We ran r²SCAN on hafnium zirconium nitride (Hf$_{3}$Zr$_{4}$N$_{7}$) in R3 and found that its lattice constant a is 8.530 Å and its lattice constant c is 7.905 Å.
We ran HSE03 on a (100) slab of Y-Pt-Cu compound YPt$_{2}$Cu in I4/mmm (6.1 Å thick film) and found that its theoretical band gap is 0.00 eV.